Computed values

Compound & System & Functional & Remark & Result \\
\hline
a-In–Ga–Zn–O with cation ratio In:Ga:Zn = 2:1:2 & O atom (bonded to 1 In and 3 Zn; 3.17 Å from the defect) at an O vacancy holding one H (charge +1; as H on metal; the missing O was bonded to 2 In and 2 Zn; nearest metals Zn at 1.8 Å, Zn at 1.9 Å, In at 2.2 Å, In at 2.6 Å and Ga at 3.4 Å) & HSE06 on r2SCAN geometries & such values missed their lab check; a learned potential made the glass & quadrupole coupling C_Q of ¹⁷O 1.44 MHz \\
gas-phase reaction in which CH3CH2I adds oxidatively to the acetylacetonato complex Rh(acac)(CO) to produce Rh(C2H5)(acac)I(CO) & acac: acetylacetonate & transition-state theory with Eckart tunneling on PW6B95-D3(BJ)//ωB97X-D3(BJ) & the same calculation in ωB97M-V missed its lab check on rates; overstated, as the saddle lies below the reactants; may be far slower at low pressure; backside and radical paths weren't searched & log10 of the rate constant in cm³ molecule⁻¹ s⁻¹ (100 °C, high-pressure limit) -10.9; log10 of the rate constant in cm³ molecule⁻¹ s⁻¹ (200 °C, high-pressure limit) -11.9; log10 of the rate constant in cm³ molecule⁻¹ s⁻¹ (300 °C, high-pressure limit) -12.5; log10 of the rate constant in cm³ molecule⁻¹ s⁻¹ (400 °C, high-pressure limit) -12.9 \\
the aqueous conversion of [VF(OH)(H2O)4]⁺ (octahedral, triplet) to [VF(OH)(H2O)3]⁺ (trigonal bipyramidal, triplet) & balanced by liquid water & PBE0-D3(BJ)/SMD//B3LYP-D4 with no outer waters & not checked against measurements & standard Gibbs energy change at 25 °C 14.6 kJ/mol \\
gaseous MoCpMe(CO)3 & - & PBE0-D3(BJ) & - & dipole moment 3.94 D; HOMO energy -6.41 eV; theoretical HOMO-LUMO gap 5.11 eV; zero-point energy 386.9 kJ/mol; standard entropy at 298 K 474 J/(mol K); harmonic wavenumber of the strongest infrared band 2047 cm-1 \\
gas-phase reaction TaF4(OSiMe3) → TaF4 + OSiMe3 & - & CCSD(T)//PBE0-D3(BJ) & not checked against measurements & bond dissociation enthalpy at 298 K 537.8 kJ/mol \\
bare a-InGaZnO4 & F atom (bonded to C; F-C 1.33 Å; one of 3 alike) of intact adsorbed hexafluoroacetylacetone (enol), surface coverage 0.86 nm⁻² & HSE06 ΔSCF on r2SCAN+rVV10 geometries & its lab check passed, but had no case like this; one small patch, and a learned potential made the glass; at best metastable, as a reacted form is lower; a bond of the surface opens & core-level F 1s binding energy (from the vacuum level of the adsorbate-free surface, calibrated to one measured line) 694.23 eV \\
wurtzite Zn0.67Mg0.33O(0001) thin-film capacitor with its top and bottom Al(111) electrodes shorted together & 8 cation planes thick, ordered alloy with zigzag chains of the rarer cation, fcc Al strained to fit the film, single domain & PBEsol on r2SCAN+rVV10 geometries & the same calculation in r2SCAN+rVV10 missed its lab check; an electrode reconstructed; an interface reacted; carriers spilled into the film in r2SCAN+rVV10, so barriers and fields reflect a pinned band edge, not the interface; includes any change in the interface's bonding & change in the electron barrier on polarization switching (pointing away from the electrode minus toward it) 0.05 eV \\
SiCl2(ads) → SiCl(ads) + Cl(ads) on Si-terminated C54-phase TiSi2(111) & - & rev-vdW-DF2 & this method missed its lab check; the saddle has no imaginary mode on a rigid slab; the surface itself rearranges & activation barrier from the adsorbed reactant 0.49 eV; energy of the transition state relative to the gas-phase reactant -1.47 eV \\
otherwise hydrogen-covered silicon (111) surface & reaction GaCl3(g) → GaCl2* + Cl* (dissociative adsorption) at two neighbouring top atoms (bare Si and bare Si), slab model with a 1.15 nm² lateral cell & HSE06-D3(BJ)//r2SCAN+rVV10 & not checked against measurements & reaction energy (from the separated reactants to the product) -3.24 eV \\
a-In-Ga-Zn-O (In:Ga:Zn = 3:2:1) containing an H_i defect & 174-atom cell, configuration 3 & r2SCAN + transition-state theory & a learned potential made the glass; the activation energy is too high, to judge by measurements & log10 of the defect's diffusivity in cm²/s (charge +1, at 100 °C) -18.8; log10 of the defect's diffusivity in cm²/s (charge +1, at 200 °C) -14.8; log10 of the defect's diffusivity in cm²/s (charge +1, at 300 °C) -12.2; log10 of the defect's diffusivity in cm²/s (charge +1, at 400 °C) -10.4 \\
Pt on Mo's site in free-standing monolayer 2H-MoSe2 & - & hybrid DFT (HSE06) & the spin is unsure; such sites, shapes and spins missed their lab check & net spin moment (charge +2) 2 μB; net spin moment (charge +1) 3 μB \\
gaseous MoO(OH)⁺ & triplet, cation of: hydroxooxomolybdenum & PBE0-D3(BJ)//ωB97X-D3(BJ) & the singlet is spin-contaminated, so the true gap is probably about twice this & electronic energy of the singlet relative to the triplet 0.30 eV \\
Al–Br pair (neutral atoms, isolated) & lowest-energy state found, separate α and β spatial orbitals & scalar-relativistic LDA & unlike r2SCAN's & net number of unpaired spins (0.45 Å apart) 2; net number of unpaired spins (0.5 Å apart) 2 \\
an isolated pair of neutral Cu and I atoms & lowest electronic state found, positive if the I end is positive & scalar-relativistic r2SCAN & - & dipole moment (0.3 Å apart) -1.71 D; dipole moment (0.35 Å apart) 0.01 D; dipole moment (0.4 Å apart) -1.28 D; dipole moment (0.45 Å apart) -0.12 D; dipole moment (0.5 Å apart) -0.70 D; dipole moment (0.6 Å apart) -1.35 D \\
a-In-Ga-O (cation ratio In:Ga = 2:1) & O atom (neighbours Ga at 1.88 Å (which has 5 O), Ga at 2.04 Å (5 O), In at 2.15 Å (6 O); 2.49 Å from the defect) at an O vacancy (charge 0; the missing O was bonded to 1 In and 2 Ga; nearest metals Ga at 2.0 Å, In at 2.1 Å, Ga at 2.3 Å, In at 2.4 Å and In at 3.2 Å) & HSE06 ΔSCF on r2SCAN geometries & not checked against measurements; a learned potential made the glass & core-level O 1s binding-energy shift (relative to its element's mean in the defect-free film) 0.18 eV \\
CsCl-type IrAl(110) capped with a thin melt-quenched SiO2 layer & 38×10¹⁸ atoms/m² layer, arithmetic mean of 2 samples, lateral supercell area 101 Å² & DFT (r2SCAN) & a learned potential made the layer & mean Al-O bond length between added atoms and the substrate 1.87 Å; mean Al-Si bond length between added atoms and the substrate 2.71 Å; mean Ir-O bond length between added atoms and the substrate 2.25 Å; mean Ir-Si bond length between added atoms and the substrate 2.35 Å \\